Simulation summary

1. SrCa2ZnN in No. 123, neutral N self-interstitial (N(i)), pure-element reservoirs, 30-atom supercell: r²SCAN defect formation enthalpy ΔH_f -1.45 eV
2. W3VS7Se in No. 156: r²SCAN density of states N(E) averaged over approximately E_F ± 0.4 eV 0.117 states/eV per atom, spin polarisation in the vicinity of the Fermi level -44.60 %, maximum atom-resolved spin moment 0.925 μ_B
3. V2MnBr6 in No. 12, 2D sheet, 2L: rVV10 (remark: not the ground state) ionization potential (IP) 4.80 eV
4. Bi2STeI2, 2D sheet: MS-B86bl (remark: doubtful) ionization potential (IP) 6.10 eV
5. YCoNi3Sn6 in No. 8: MACE-MPA-0 (machine-learned potential) polycrystalline transverse sound velocity 2.131 km s⁻¹, Debye temperature Θ_D from the average sound velocity 263.6 K
6. Ba4Sr3Ca2(100) in No. 12, 9.0-Å-thick slab: r2SCAN+SOC surface formation energy 0.42 J/m²
7. HfSn4Se10 in P-3m1: SevenNet-0+D3(BJ) (machine-learned potential) (remark: doubtful: it relaxed to a cell whose proportions differ from the given one's by over 8%) compression modulus 37 GPa
8. BaAlInPo4 in No. 23: LDA (remark: doubtful: it includes the strain energy of another functional's geometry) energy relative to the composition-weighted average of BaAl2Po4 and BaIn2Po4 in their I422 forms 1.861 meV/atom
9. CuSO3 in No. 12, Se on the O site (Se(O)) (2-fold site), 1 of 18 replaced: HISS calculated HOMO-LUMO energy gap ΔE_HL 3.123 eV, total magnetic moment per cell 0.000 μ_B, maximum atom-resolved spin moment 0.778 μ_B
10. Zr5Al3(101) in No. 140, 7.2-Å-thick slab: HSE06 electron work function 3.78 eV [experiment: Zr5Al3 (phase not stated): work function = 3 eV (1550 K, approximate)]
11. Ge3Si5 in I-42m, P substituting for Ge (site 1 of 2), 1 in 12: PBEsol calculated maximum bandgap in the neighbourhood of the Fermi energy 0.275 eV, calculated HOMO-LUMO energy gap ΔE_HL 0.000 eV
12. Hf4AuS8 in No. 119, neutral Au self-interstitial (Au(i)), pure-element reservoirs, 26-atom supercell: PBEsol defect formation enthalpy ΔH_f 0.95 eV
13. WRh3 in P63/mmc: HSE06 density of states N(E) averaged over approximately E_F ± 0.4 eV 0.538 states/eV per atom
14. Zn2SnAs3 in No. 9: HSE06 calculated energy gap 0.00 eV
15. MgRuCoGe(110) in No. 216, 10.4-Å-thick slab: PBEsol density of states N(E) averaged over approximately E_F ± 0.2 eV 1.006 states/eV per atom
16. Ni5As(110) in No. 12, 4.1-Å-thick slab: r²SCAN mean NN distance 2.344 angstrom, slab thickness d between the centres of the outermost atoms 2.498 angstrom, min. internuclear distance 2.317 angstrom